Calculated properties

Ca₇Rh₂Au₂ (space group Imm2) by DFT-r2SCAN -> permittivity at 633 nm (ε1) -5.4, permittivity at 633 nm (ε2) 14
Hf₄NbRh₃ (space group Pmmm) by DFT-r2SCAN -> permittivity at 633 nm (ε1) -5.0, permittivity at 633 nm (ε2) 20
Au₂GaBi₂ (space group C2/m) by DFT-r2SCAN -> permittivity at 633 nm (ε1) -18, permittivity at 633 nm (ε2) 28
Zr₃Mn₂Fe (space group P4/mmm) by DFT-r2SCAN -> permittivity at 633 nm (ε1) -0.74, permittivity at 633 nm (ε2) 13